Computed values

When a free-standing (011) film of 8 cation layers cut from polar orthorhombic (Pca21) HfO2 (polar axis c, with 3 HCl taken up on each face per 37 Å² cell) is calculated with r²SCAN+rVV10 (remark: not checked against measurements; it may have no barrier to the lower form; only metastable), the polar displacement in the film's middle as a share of the bulk's (along the bulk's direction) is 51 %, the polar displacement of the cations relative to the anions in the film's middle (in-plane magnitude) is 0.150 Å and the polar displacement of the cations relative to the anions in the film's middle (toward the positive face) is 0.055 Å.
When a free-standing (111) slab of polar orthorhombic (Pca21) Hf0.5Zr0.5O2 with 3 cation layers (spontaneous polarization along c, Hf/Zr/Hf/Zr plane sequence, bare slab) is calculated with r²SCAN+rVV10 (remark: not checked against measurements), the polar displacement in the film's middle as a share of the bulk's (along the bulk's direction) is 72 %, the polar displacement of the cations relative to the anions in the film's middle (in-plane magnitude) is 0.214 Å and the polar displacement of the cations relative to the anions in the film's middle (toward the positive face) is 0.053 Å.
We ran r²SCAN+rVV10 on a free-standing (111) slab of polar orthorhombic (Pca21) ZrO2 with 5 cation layers (polar axis along c, N substituted for O on the positive face and F for O on the negative face, 1 of each per 46 Å² cell) (remark: not checked against measurements) and found that its polar displacement in the film's middle as a share of the bulk's (along the bulk's direction) is 100 %, its polar displacement of the cations relative to the anions in the film's middle (in-plane magnitude) is 0.227 Å and its polar displacement of the cations relative to the anions in the film's middle (toward the positive face) is 0.181 Å.